Computed values

r2SCAN meta-GGA gives an O atom (bonded to 1 In, 1 Ga and 2 Zn at 1.84 to 2.37 Å) in amorphous In-Ga-Zn oxide (In:Ga:Zn = 2:3:1) (defect-free, quenched sample 6) (remark: such values missed their lab check; a learned potential made the glass) a quadrupole coupling C_Q of ¹⁷O of -2.91 MHz and a field-gradient asymmetry η of 0.67.